With r2SCAN+U, we obtain for LiNi2MnO4 (space group I4/mcm, tetragonal) a magnetization M of 0.50 μB per atom.

With r2SCAN, we obtain for LuCu3S3 (space group Cmc21) a magnetization M of 0.00 μB per atom.